DFT results

* Ga₇AlAs₈ (#216), rhenium incorporated on the aluminum sublattice, alloy with an ordered atomic arrangement: r²SCAN with HSE06 band edges zero-phonon transition energy for electron capture by the q = +1 defect 1.16 eV, lattice relaxation energy for electron capture by the +1 charge state 0.08 eV, emission FWHM at 300 K for electron capture in charge state +1 0.15 eV